{"formula": "O vacancy near the interface of HfO₂/SiO₂ on Si(001)", "case": "in amorphous HfO₂, 4.5 Å from the first SiO₂/HfO₂ interface (interface 2), site coordinated by 3 Hf", "xc": "HISS", "remark": "one site in one model; one charge is only metastable; the glass itself may hold the carrier; not converged with the cell's size; a lower structure may be missing; the same calculation in HSE06 missed its lab check", "(+2/0) charge transition level above the Si VBM [eV]": 1.58}
{"formula": "an extra Ru atom in amorphous HfAl2O5", "case": "charge +2, Fermi level at mid-gap, mean over cells' lowest sites", "xc": "HSE06 on r2SCAN geometries", "remark": "not checked against measurements; a learned potential made the glass; the glass settled further in some cells", "formation energy with μ_Ru set to the energy of an isolated Ru atom [eV]": -3.62}